Formula	Space group	System	Functional	Frequency at 50% cumulative lattice thermal conductivity for 100 nm grains [cm^-1]	Frequency at 90% cumulative lattice thermal conductivity for 100 nm grains [cm^-1]
Pd3Rb2S4	Fmmm, No. 69	evaluated at temperature T = 300 K	DFT-r2SCAN	89	159